At the DFT (PBEsol) level, a vacancy on B's site in zinc-blende BP (space group F-43m) (in the q = -3 charge state) (remark: from a small supercell, whose images affect the defect strongly; a lower structure may have been missed; this charge state may not be the stable one) shows a phosphorus–vacancy separation for the 4 closest phosphorus atoms of 1.86 Å.
At the r2SCAN meta-GGA level, a vacancy on Ga's site in zinc-blende GaP (space group F-43m) (charge -3) (remark: a lower structure may have been missed; this charge state may not be the stable one) shows a phosphorus–vacancy separation for the 4 closest phosphorus atoms of 2.15 Å.